Calculated properties

When Mo(CH2CHCH2)Cp(CO)2 adsorbed on Mo(110) precovered with 9.1 NH per nm² (surface cell area 1.75 nm²) is calculated with rev-vdW-DF2 (remark: this method missed its lab check on clean surfaces; it may split as it lands; the layer has a lower arrangement that the search missed), the change in adsorption energy from the clean surface (positive if weaker) is 2.14 eV.

We ran rev-vdW-DF2 on Ru(chd)(CO)3 adsorbed on Ru(10-15) precovered with 5.9 O per nm² (1.69 nm² cell, chd: 1,3-cyclohexadiene) (remark: this method missed its lab check on clean surfaces; a ligand is bound by another atom than usual; the layer rearranges into a higher form than its reference, and a lower one may exist; an adsorbed state may be short-lived; it may split as it lands; the search may have missed a lower arrangement of the layer; it binds differently on the clean surface) and found that its change in adsorption energy from the clean surface (positive if weaker) is 1.86 eV.

When chd adsorbed on Rh(111) precovered with 1.3 hfac per nm² (1.57 nm² cell, chd: 1,3-cyclohexadiene, hfac: hexafluoroacetylacetonate) is calculated with r2SCAN+rVV10//rev-vdW-DF2 (remark: the same calculation in rev-vdW-DF2 missed its lab check on clean surfaces; the slab's lower magnetic state isn't used; the clean surface's cell may differ in width), the change in adsorption energy from the clean surface (positive if weaker) is -0.22 eV.